Computed values

[DFT-r2SCAN] AgAs2 (space group P2_1/c), (100) facet, 11.7-Å-thick slab: valence band maximum below the vacuum level = 4.37 eV
[HSEsol] BiSb3S2Te4 (space group Pm), atomically thin sheet, 2-layer-thick film (remark: doubtful): valence band maximum below the vacuum level = 5.05 eV